Computed values

electron-impact ion-pair formation of Ge⁺ and Cl⁻ from gas-phase GeCl by CCSD(T)//ωB97X-D3(BJ) (remark: not checked against measurements) => thermochemical threshold at 0 K 8.24 eV